According to LDA, Cd6SeSTe4 (Cm) (remark: doubtful: it includes the strain energy of another functional's geometry) has an alloy formation enthalpy from the Cm parent compounds Cd3STe2 and Cd3SeTe2 of 0.027 meV per atom.

According to PBE, zinc-blende BiIn(110) (4.8 Å film) has a γ_surf of 0.2 J m⁻².

At the rVV10 level, antimony substituting for tellurium (SbTe) (site 2 of 3) in ordered MoSe0.5Te1.5 (P3m1) (16.7% Sb) shows an a-axis lattice constant of 3.529 Å, a c-axis length of 13.79 Å, an avg. dopant–NN distance (3 neighbors) of 2.843 Å and a per-atom volume change ΔV/V0 of -1.551 %.

According to PBE, VTi3O8 (Pm) has a maximum spin magnetic moment on a single atom of 0.892 μB.